Calculated properties

20 µm of 3C-C, doped to 6e15 cm⁻³; VASP (PBE) (remark: an upper limit); log10 of the tunnelling current at breakdown -20 A/cm²
4 µm, 7×10¹⁵ cm⁻³ doped 3C-SiC drift region; VASP (PBE) (remark: an upper limit); log10 of the tunnelling current at breakdown -20 A/cm²
2H-BP film 10 microns thick doped at 1 x 10^16 cm^-3; VASP (mBJ) (remark: an upper limit); log10 of the tunnelling current at breakdown -20 A/cm²
1.8 µm of GaP, doped to 1e16 cm⁻³; band-to-band tunnelling in the simulated diode, from HSE06-matched PBE bands (remark: an upper limit); log10 of the tunnelling current at breakdown -20 A/cm²